| compound | symmetry | system | theory | remark | vertical photoionisation energy for electron release from charge state 0 [eV] | vertical photoluminescence energy for hole capture at charge 0 [eV] |
|---|---|---|---|---|---|---|
| theta-Al2O3 | C2/m | F on O's site, on the O site with 3 Al neighbours at a mean 1.79 Å, net spin 0 μB at charge +1 and 1 μB at charge 0, in a metastable form at charge +1 | DD-r2SCAN | one charge is never the lowest (negative U); such values missed their lab check | 4.40 | 4.25 |